First-principles data

With hybrid DFT (HSE06), we obtain for TiV₄Mo [Cmmm, orthorhombic] a volume per atom of 14.0 Å3/atom.